ScPb2NbO6 (space group Pmm2) / DFT (PBEsol) / formation enthalpy: -2.4 eV per atom
In$_6$N$_5$P (space group P3m1), biaxially strained by +1.6% in the (0001) plane, cell otherwise fixed / DFT (PBEsol) / density of states within about 0.4 eV of the Fermi energy: 0.068 states/eV per atom / total energy per atom referenced to zero strain: 6.606 meV atom⁻¹ / mean in-plane stress σ$_∥$ (positive = tensile): 3.993 GPa